## KClF6 (No. 148), uniaxially strained by +0.75% along [11-20]
DFT-r2SCAN results
volume: 14.1 A^3/atom

## K2NaLiZn2Te4 (No. 21)
DFT-r2SCAN results
direction-averaged optical dielectric constant: 5.533
directionally averaged long-wavelength refractive index: 2.352

## Ga2SiO5 (Pnnm)
SevenNet-0 (machine-learned potential) results
volume: 12.1 A^3/atom

## O3-NaCoO2 (R-3m)
RPA@r²SCAN results
E_form: -1.53 eV/atom

## Mg2SnHg3Se3Te3 (Cm)
DFT-HSE06 results
remark: without LO-TO splitting
highest optical phonon frequency at Γ: 268 cm-1

## Sc2In2GaN5 (No. 166)
DFT-PBEsol results
static relative permittivity: 43.0

## VPt4 (No. 87)
DFT-r2SCAN results
cell length a: 6.186 Å
c lattice constant: 3.859 Å
mass per unit volume: 18.70 g/cm³
average distance from each atom to its closest neighbor: 2.715 Å

## In2Al5Sb4As3 (No. 160)
DFT-HSE06 results
E_form: -0.35 eV/atom